First-principles data

crystal, symmetry, case, functional, remark, result
HCHO adsorbed on the (111) face of rhodium with an existing adlayer of 1.9 EtCp/nm², -, lateral cell area: 1.57 nm², r2SCAN+rVV10//rev-vdW-DF2, the same calculation in rev-vdW-DF2 missed its lab check on clean surfaces; the slab's lower magnetic state isn't used; the clean surface's cell may differ in width, change in adsorption energy from the clean surface (positive if weaker) 0.13 eV
4H-SiC, -, "Be_Si–Mg_Si pair, 4H polytype, charge -1, spin 1/2, on the hexagonal site of Si and the hexagonal site of Si, about C1 symmetry, nucleus: Si with 4 C at 1.84 to 1.91 Å, 1.87 Å from the atom with the most spin", r2SCAN on HSE06 geometries, may be spin-contaminated; the isotropic part lacks core polarization, isotropic ²⁹Si hyperfine coupling a 28.2 MHz; axial ²⁹Si hyperfine coupling b (A∥ = a + 2b) -2.10 MHz
oxidative addition RhCl(PF3)(g) + H2S(g) → RhH(SH)Cl(PF3)(g), -, -, transition-state theory with Eckart tunneling on PW6B95-D3(BJ)//ωB97X-D3(BJ), "the same calculation in ωB97M-V missed its lab check on rates; in ωB97M-V at 300 °C it's limited by collisions, so only an upper bound; part of the path wasn't followed, so the barrier may be higher; needs a change of spin, so may be far slower; another path, which needs no crossing of spins, may set the rate; overstated, as the saddle lies below the reactants; may be far slower at low pressure", "log10 of the rate constant in cm³ molecule⁻¹ s⁻¹ (100 °C, singlet path, high-pressure limit) -9.4; log10 of the rate constant in cm³ molecule⁻¹ s⁻¹ (200 °C, singlet path, high-pressure limit) -9.3; log10 of the rate constant in cm³ molecule⁻¹ s⁻¹ (300 °C, singlet path, high-pressure limit) -9.3; log10 of the rate constant in cm³ molecule⁻¹ s⁻¹ (400 °C, singlet path, high-pressure limit) -9.3"
alpha-quartz SiO2, -, "Al_Si–F_i pair, ground-state configuration in each charge state", hybrid DFT (HSE06), not checked against measurements, "relaxation volume (charge -1, Fermi level at the valence band top) 42.0 Å³; relaxation volume (charge -1, Fermi level at the conduction band bottom) 25.2 Å³"
adsorbed CH3CC on the Al/Cu-terminated (001) facet of the η2 phase of CuAl (lattice parameters a > c > b), -, -, rev-vdW-DF2, -, net Bader charge on the adsorbate -0.97 e; work function change on adsorption (one adsorbate per 1.23 nm²) -0.33 eV; highest harmonic wavenumber of the adsorbate 2995 cm-1
gaseous BMe2, -, name: dimethylboron, G0W0@ωB97X-D3(BJ)//ωB97X-D3(BJ), not checked against measurements, "binding energy of occupied level 1 (counted from the highest, with levels of like energy grouped) 7.5 eV; binding energy of occupied level 2 (counted from the highest, with levels of like energy grouped) 12.0 eV; binding energy of occupied level 3 (counted from the highest, with levels of like energy grouped) 12.2 eV; binding energy of occupied level 4 (counted from the highest, with levels of like energy grouped) 14.0 eV; binding energy of occupied level 5 (counted from the highest, with levels of like energy grouped) 14.3 eV; binding energy of occupied level 6 (counted from the highest, with levels of like energy grouped) 14.8 eV"
bare (10-10) facet of AlN, -, "band of the Al-O stretch of O bonded to Al and Mo (mixed with the Mo-O stretch of O bonded to Al and Mo; one mode per cell) at the reacting site after the step MoO2Cl2 → MoO2Cl* + Cl*, A_cell = 0.9 nm²", rev-vdW-DF2, the product may have lower forms, mean length of the stretching bonds 1.772 Å
polar orthorhombic HfO2, No. 29, "N_O defect, O site with 3 Hf ligands, mean bond length 2.10 Å, net spin moment 0 μB when the charge is +3 and 1 μB when it is +2", DD-r2SCAN, "it has rearranged away from the named sites; a lower electronic state was found; the carrier changes its orbital on the way; one vibration describes it poorly; from an extrapolated curve; such barriers missed their lab check, and real ones can be far lower", classical capture barrier from the configuration-coordinate curves (electron capture at charge +3) 0.03 eV
cubic GaSb, -, "O_Sb defect, M_tot = 1 μ_B at q = 0, M_tot = 0 μ_B at q = -1, metastable state at q = -1", HISS + one-dimensional multiphonon theory with HSE06 coupling, "one charge is never the lowest (negative U); from an extrapolated curve; such values missed their lab check badly, and real capture can be far faster", direct multiphonon capture cross-section at 300 K (hole capture at charge -1) 2e-15 cm²
the gas-phase protolysis Pt(CH3)2CpF + HF → Pt(CH3)CpF2 + CH4, -, -, transition-state theory with Eckart tunneling on ωB97M-V//ωB97X-D3(BJ), "this method missed its lab check on rates; part of the path wasn't followed, so the barrier may be higher", "log10 of the rate constant in cm³ molecule⁻¹ s⁻¹ (100 °C, high-pressure limit) -34.7; log10 of the rate constant in cm³ molecule⁻¹ s⁻¹ (200 °C, high-pressure limit) -30.1; log10 of the rate constant in cm³ molecule⁻¹ s⁻¹ (300 °C, high-pressure limit) -27.0; log10 of the rate constant in cm³ molecule⁻¹ s⁻¹ (400 °C, high-pressure limit) -24.9"
reaction of HCl with Al(OH)2(H2O)–OAl(OH)2(H2O) (model compound for Al2O3) that cleaves the Al–O linkage in aqueous solution, -, "3 additional explicit water molecules, 1 M preassociated etchant, incoming ligand binds to the metal first", r2SCAN-D4/SMD//B3LYP-D4, "this method missed its lab check; the vibrations don't confirm a saddle; includes the metal's uptake of water; the metal may hold too few waters; forms with a further bridge, which can be much lower, were left out", "Gibbs energy of the second transition state relative to the separated reactants (Al-O breaks, 25 °C) 0.2 kJ/mol"
gas-phase reaction Hf(OMe)3(OSiMe3) → Hf(OMe)3 + OSiMe3, -, -, a collision-limit estimate on ωB97M(2)//PBE0-D3(BJ), not checked against measurements, log10 of an upper bound on the high-pressure rate constant in s⁻¹ (200 °C) -42.8; log10 of an upper bound on the high-pressure rate constant in s⁻¹ (300 °C) -31.7; log10 of an upper bound on the high-pressure rate constant in s⁻¹ (400 °C) -23.9
α-Al2O3, R-3c, "F on O's site next to Zr on Al's site, charge -2", DFT (r2SCAN), -, Bader charge of O (one atom 3.5 Å from the defect's centre) -1.67 e
decomposition of surface-bound CH3CH2OH to surface-bound CH3CH2O and H on Mo(110) with 10.7 coadsorbed CO per nm², -, lateral cell area: 1.12 nm², harmonic transition-state theory on RPBE//rev-vdW-DF2, "the reactant is unbound in this method, so this means little", log10 of the forward rate constant in s⁻¹ (200 °C) 8.3; log10 of the forward rate constant in s⁻¹ (300 °C) 9.1; log10 of the forward rate constant in s⁻¹ (400 °C) 9.7
non-crystalline In–Ga–Zn oxide with [In]:[Ga]:[Zn] = 1:4:1, -, "O atom (bonded to 3 Ga and 1 Zn at 1.91 to 2.17 Å), defect-free, melt-quenched sample 7", HSE06 on r2SCAN geometries, such values missed their lab check; a learned potential made the glass, quadrupole coupling C_Q of ¹⁷O -1.57 MHz
Se vacancy with added NH near the interface of amorphous HfO2 on monolayer WSe2, -, "distance to interface 1 = 1.6 Å, in 1L-WSe2", HSE06+D3(BJ), one site in one model; a metastable level; the passivant doesn't stay bonded at the defect; this method missed its lab check, transition level above valence band of monolayer WSe2 (-1/-2) 1.50 eV